First-principles data

Crystal & Space group & System & Method & Remark & Interaction energy of the pair (negative for attraction) [eV] \\
\hline
Ta$_{2}$Mo$_{2}$SSe$_{6}$I & Pm & dopants on nearby sites & MS0 & doubtful: it includes the strain energy of another functional's geometry & 0.257 \\